When the solute Ru on the (111) surface of Cu (Fm-3m) (unreconstructed, with the A step (close-packed, with a square microfacet), on the vicinal (557) surface with terraces 12.4 Å wide, one Ru per 7.6 Å of step, with Ru attached to the step as an adatom) is calculated with PBEsol (remark: converged only to about 0.04 eV), the WF shift vs. the pristine surface is -0.07 eV. When the solute element Si at the (110)-oriented free surface of molybdenum (Im-3m) (unreconstructed, with the step along [1-11], on the vicinal (5 4 -1) surface with terraces 11.5 Å wide, one Si per 8.1 Å of step, with Si attached to the step as an adatom) is calculated with PBEsol (remark: converged only to about 0.04 eV), the WF shift vs. the pristine surface is 0.09 eV. We ran PBEsol on adsorbed S* on the (111) facet of nickel (Fm-3m) (unreconstructed, with the B step (close-packed, with a triangular microfacet), on the vicinal (332) surface with terraces 11.3 Å wide, one S per 7.3 Å of step, with S at the step, bonded to 1 Ni of the step's foot, 2 Ni of the step's edge and 2 Ni of the terrace) (remark: converged only to about 0.04 eV) and found that its WF shift vs. the pristine surface is 0.04 eV. When adsorbed O* on the (111) facet of elemental rhodium (Fm-3m) (unreconstructed, with the A step (close-packed, with a square microfacet), on the vicinal (557) surface with terraces 13.1 Å wide, one O per 8.0 Å of step, with O in the terrace's middle, in an hcp hollow, bonded to 3 Rh of the terrace) is calculated with PBEsol (remark: converged only to about 0.04 eV), the WF shift vs. the pristine surface is 0.11 eV.